Computed values

formula & symmetry & theory & result \\
\hline
orthorhombic Sr$_{2}$GaAsSe$_{5}$ & Cmc2$_{1}$, orthorhombic & r2SCAN+rVV10 & electrons per atom (filled shells, Se 4p) 4.8; band centre from the valence band top (filled shells, Se 4p) -2.23 eV \\
orthorhombic intermetallic LaAu$_{2}$Zn$_{5}$ & Immm, orthorhombic & r2SCAN meta-GGA & elastic constant (C44) 12.8 GPa; elastic constant (C55) 36.6 GPa; elastic constant (C66) 36.7 GPa \\
trigonal AgUI$_{6}$ (silver uranium iodide) & P$\bar{3}$1m, trigonal & r2SCAN+rVV10 & volume 40.0 Å³ per atom \\
CsSrMn2I8 & P-3 & r2SCAN+U+rVV10 & site moments (Mn) 4.43 μB \\